First-principles data

At the r2SCAN+D3(BJ) level, a two-dimensional crystal of tetradymite-type Bi$_2$Te$_2$Se (space group R$\bar{3}$m) (2 layers thick) shows an electron effective mass m* of 0.10 m₀.
At the PBE+D3(BJ) level, Mg$_2$SnGeO$_6$ (space group R3) shows an electron effective mass m* of 0.26 m₀.
At the PBE level, BaSr$_3$S$_4$ (space group Pm$\bar{3}$m) shows an electron effective mass m* of 0.43 m₀.
At the r2SCAN+D3(BJ) level, a two-dimensional crystal of Zr$_2$SSe$_3$ (space group Cm) (3 layers thick) (remark: doubtful) shows an electron effective mass m* of 0.44 m₀.
At the r2SCAN level, Pb$_3$Sn$_2$Se$_4$S (space group Cm) shows an electron effective mass m* of 0.14 m₀.
According to r2SCAN+rVV10, a two-dimensional crystal of GeCrTe$_3$ (space group R$\bar{3}$) (number of layers: 1) has an electron effective mass m* of 0.34 m₀.
At the PBE level, YGa$_2$Sc$_9$N$_{12}$ (space group C2/m) (remark: doubtful) shows an electron effective mass m* of 0.25 m₀.
According to r2SCAN, chalcopyrite silver gallium diselenide has an electron effective mass m* of 0.10 m₀.